Simulation summary

[r2SCAN+SOC] Hf4AuZnC2 in P-6m2: near-Fermi-level density of states (DOS, window half-width ≈ 0.2 eV) = 0.531 states/eV per atom